r2SCAN+rVV10 gives Sc3AsTe (space group P21/m, monoclinic) a mean atomic volume of 22.5 Å^3/atom.

DFT (r2SCAN) gives V3Pb5O12 (space group P63/m, hexagonal) a mean atomic volume of 16.3 Å^3/atom.

DFT (r2SCAN) predicts that Ir3Ca2O8 (space group C2/m, monoclinic) (no spin) has a mean atomic volume of 13.0 Å^3/atom.

r2SCAN+rVV10 predicts that ordered As2Se1.5S1.5 (space group P21/m, monoclinic) has a mean atomic volume of 23.6 Å^3/atom.